Compound  System  Method  Remark  Thickness-extensional coupling factor squared, k_t² [%]
Sc-doped wurtzite AlN with Sc on 16.7% of cation sites  (0001) film at +1% biaxial strain, one quasi-random Al40Sc8N48 cell  DFT (LDA)  the same calculation in r2SCAN+rVV10 missed its lab check  19.8
Ca/Hf co-substituted wurtzite Al0.67Sc0.33N with cation-site fractions of 2.08% Ca and 2.08% Hf  stress-free, one quasi-random Al30Sc16HfCaN48 cell  DFT (LDA)  the same calculation in r2SCAN+rVV10 missed its lab check  28.1
wurtzite GaN with Be on 12.5% of the cation sites and Sn on 12.5% of the cation sites  stress-free, one quasi-random Ga36Be6Sn6N48 cell  hybrid DFT (HSE06)  not checked against measurements  2.0
Sc-doped wurtzite GaN with Sc on 37.5% of cation sites  stress-free, one quasi-random Ga30Sc18N48 cell  DFT (LDA)  not checked against measurements  12.6
Zn/Ta co-substituted wurtzite GaN with cation-site fractions of 4.17% Zn and 2.08% Ta  stress-free, one quasi-random Ga45Zn2TaN48 cell  hybrid DFT (HSE06)  not checked against measurements  1.7
La-doped wurtzite Al0.67Sc0.33N with La on 16.7% of cation sites  (0001) film at +1% biaxial strain, one quasi-random Al24Sc16La8N48 cell  r2SCAN+rVV10  this method missed its lab check  15.4
wurtzite Al0.75Sc0.25N with B on 8.33% of the cation sites  (0001) film at 0% biaxial strain, one quasi-random Al32Sc12B4N48 cell  DFT (PBEsol)  the same calculation in r2SCAN+rVV10 missed its lab check  18.3
Ca/Zr co-substituted wurtzite GaN with cation-site fractions of 8.33% Ca and 8.33% Zr  (0001) film at +2% biaxial strain, one quasi-random Ga40Ca4Zr4N48 cell  DFT (LDA)  not checked against measurements  7.5